Simulation summary

## orthorhombic Al3Ca2 (#43)
PET-MAD-S 1.6 (machine-learned potential) results
average volume per atom: 24.6 Å³/atom

## monoclinic Hf3Mn2S8 (#12)
PBEsol results
maximum local spin moment: 3.990 Bohr magnetons

## orthorhombic aluminium tetraoxycarbide (#36), substitutional Ge on the O site (site 2 of 3), 1/16 substitution
r2SCAN results
calculated max. energy gap near E_F: 1.132 eV
calculated occupied-unoccupied gap: 0.061 eV

## monoclinic Ti2ZrHfS4Se4 (#12)
rVV10 results
average volume per atom: 22.7 Å³/atom